DFT-PBEsol run on cotunnite-type BaBr2, I_{Br} defect (3-fold site), on 1 of 16 sublattice sites finished: ΔE_sub = 0.5 eV
DFT (LDA) run on SnTiCd2O6 (R3), Sb_{Cd} defect (site 1 of 2), on 1 of 8 sublattice sites (remark: doubtful: it includes the strain energy of another functional's geometry) finished: ΔE_sub = 1.2 eV
PBEsol+D3 run on wurtzite AlN (P63mc), Ge substituting for N, under +2.4% of biaxial strain in the (0001) plane, 1 in 24 (remark: doubtful: it includes the strain energy of another functional's geometry) finished: ΔE_sub = 8.1 eV
PET-OMat-S (machine-learned potential) run on GaIn5P6 (Pm), Ge_{In} defect (site 1 of 5), on 1 of 10 sublattice sites finished: ΔE_sub = 0.7 eV
DFT-PBEsol run on zinc-blende GeC, Al_{Ge} defect, on 1 of 16 sublattice sites finished: ΔE_sub = 0.2 eV
PET-OMat-S (machine-learned potential) run on CaF2-type NiSi2, Co_{Ni} defect, on 1 of 16 sublattice sites finished: ΔE_sub = -0.6 eV
PET-MAD-S 1.6 (machine-learned potential) run on SnInO3Br (Pmmm), Bi_{Sn} defect, on 1 of 4 sublattice sites finished: ΔE_sub = 1.6 eV
MACE-MPA-0+D3(BJ) (machine-learned potential) run on CdInAlO4 (R3m), Ge substituting for Al, 1 in 4 finished: ΔE_sub = 3.3 eV
r2SCAN+SOC run on InY3N4 (I4/mmm), Ga_{In} defect, on 1 of 4 sublattice sites (remark: doubtful: it includes the strain energy of another functional's geometry) finished: ΔE_sub = 0.4 eV
AM05 run on TiZrSr2O6 (I4/m), Ba_{Sr} defect, on 1 of 6 sublattice sites (remark: doubtful: it includes the strain energy of another functional's geometry) finished: ΔE_sub = 0.1 eV
PET-OMAD-S (machine-learned potential) run on AuSb2 (Pa-3), Pb_{Sb} defect, on 1 of 16 sublattice sites finished: ΔE_sub = 0.1 eV
PET-OMat-S (machine-learned potential) run on Mg2SnSiN4 (I-4), C substituting for N, 1 in 20 finished: ΔE_sub = 3.7 eV
PET-OMat-S (machine-learned potential) run on Al6TaNb (Cmmm), Cd_{Al} defect (site 2 of 3), on 1 of 24 sublattice sites finished: ΔE_sub = 1.1 eV
DFT (r2SCAN) run on FeRuBi2O6 (R3), Ge_{Bi} defect (site 2 of 2), on 1 of 6 sublattice sites (remark: not the ground state; doubtful: it includes the strain energy of another functional's geometry) finished: ΔE_sub = 0.7 eV
DFT-PBEsol run on Mo4S7Se (Pm), Bi_{Mo} defect (site 3 of 4), on 1 of 8 sublattice sites (remark: doubtful: it includes the strain energy of another functional's geometry) finished: ΔE_sub = 6.3 eV
DFT (r2SCAN) run on Li2RhGa (F-43m), Au substituting for Rh, 1 in 8 (remark: doubtful) finished: ΔE_sub = 0.0 eV
PET-MAD-S 1.6 (machine-learned potential) run on SnPbS2 (P4/mmm), Sb substituting for Pb, 1 in 8 finished: ΔE_sub = 1.6 eV
PBEsol+D3(BJ) run on Sn3N4 (I4_1/amd), Sb_{Sn} defect (4-fold site), on 1 of 12 sublattice sites (remark: doubtful: it includes the strain energy of another functional's geometry) finished: ΔE_sub = 1.6 eV
DFT (r2SCAN) run on Sn2Si3C4Ge (P3m1), B_{C} defect (next to 3 Si and 1 Sn), on 1 of 16 sublattice sites (remark: doubtful) finished: ΔE_sub = -1.3 eV
DFT-PBEsol run on SnHfSi2O8 (I-4m2), Al_{Si} defect (site 1 of 2), on 1 of 6 sublattice sites finished: ΔE_sub = 2.6 eV
PET-MAD-S 1.6 (machine-learned potential) run on ZrHf2Se4Te2 (P3m1), I_{Se} defect (site 4 of 4), on 1 of 16 sublattice sites (remark: doubtful: it includes the strain energy of another functional's geometry) finished: ΔE_sub = 0.5 eV
r2SCAN+rVV10 run on MoWO4 (P-6m2), Hf_{W} defect, on 1 of 4 sublattice sites (remark: doubtful: it includes the strain energy of another functional's geometry) finished: ΔE_sub = -1.5 eV
PET-OMat-S (machine-learned potential) run on CdMgSSe (Pmm2), As substituting for S, 1 in 8 finished: ΔE_sub = 2.3 eV
MACE-MPA-0 (machine-learned potential) run on PtSnSe4 (P-3m1), Bi_{Sn} defect, on 1 of 4 sublattice sites (remark: doubtful: it includes the strain energy of another functional's geometry) finished: ΔE_sub = 0.6 eV
rSCAN run on Ta2WMo2C5 (P3m1), Fe substituting for W, 1 in 4 (remark: doubtful: it includes the strain energy of another functional's geometry) finished: ΔE_sub = 2.1 eV
DFT-PBEsol run on Ni4As3Se5 (R3), Pd_{Ni} defect (next to 3 As and 3 Se), on 1 of 8 sublattice sites finished: ΔE_sub = -0.1 eV
DFT-PBE run on InAlNSb (R3m), Si substituting for N, 1 in 7 (remark: doubtful: it includes the strain energy of another functional's geometry) finished: ΔE_sub = 0.4 eV
r2SCAN+rVV10 run on InSc3N4 (P4/mmm), O_{N} defect (next to 1 In and 5 Sc), on 1 of 16 sublattice sites finished: ΔE_sub = -2.7 eV
MACE-MPA-0 (machine-learned potential) run on GaInCu2Se4 (I-4), Cd_{Ga} defect, on 1 of 4 sublattice sites finished: ΔE_sub = 0.3 eV
optB88-vdW run on Te2Se (C2), Bi_{Se} defect, on 1 of 8 sublattice sites finished: ΔE_sub = 0.1 eV
DFT-PBEsol run on GeSi5 (P-1), C_{Ge} defect, on 1 of 4 sublattice sites (remark: doubtful: it includes the strain energy of another functional's geometry) finished: ΔE_sub = 1.7 eV
DFT-PBE run on 6H-ZnSe, Li_{Zn} defect (site 1 of 3), on 1 of 18 sublattice sites (remark: doubtful: it includes the strain energy of another functional's geometry) finished: ΔE_sub = 0.2 eV